Simulation summary

r²SCAN ΔSCF on HSE06 geometries gives a Hf atom (bonded to 7 O at 2.07 to 2.30 Å; 4.0 Å into the amorphous HfO2 from the SiO2/HfO2 interface nearest the channel's upper face) in a stack of HfO2/SiO2 on Si(001) (remark: atoms' shifts narrowly missed their lab check; one small model of the interface; a final state kept from drawing electrons into an empty level; the frozen core made Hf's shifts 21% too large in test molecules) a core-level shift (CLS) of Hf 4f from its mean binding energy at interior sites of the amorphous HfO2 of 0.07 eV.